Computed values

rev-vdW-DF2 run on CH3 adsorbed on a (10-15) ruthenium surface already carrying 1.8 ethylcyclopentadienyl ligands per square nanometer, 1.69 nm² of surface per periodic cell (remark: this method missed its lab check on clean surfaces; the clean surface's cell may differ in width) finished: ΔΔE_ads vs. clean surface (positive = weaker binding) = 0.14 eV
RPBE//rev-vdW-DF2 run on NO on Cp-precovered Mo(110) (2.3 Cp/nm²), 1.75 nm² of surface per periodic cell (remark: the same calculation in rev-vdW-DF2 missed its lab check on clean surfaces; the clean surface's cell may differ in width) finished: ΔΔE_ads vs. clean surface (positive = weaker binding) = 0.09 eV